DFT results

When the (100) surface of Ti3In in I4/mmm (8.0 Å film) is calculated with vdW-DF3-opt2, the work function is 4.23 eV.
We ran r²SCAN on the orthorhombic CoGa₅Ir₆ (001) surface in Immm (d_slab = 19.1 Å) (remark: doubtful) and found that its work function is 5.10 eV.
We ran GGA-PBEsol on the tetragonal Si₄VW (110) surface in P4/mmm (d_slab = 9.0 Å) and found that its work function is 4.29 eV.
We ran GGA-PBEsol on the tetragonal MoRhZr₆ (100) surface in I4/mmm (d_slab = 11.6 Å) and found that its work function is 4.04 eV.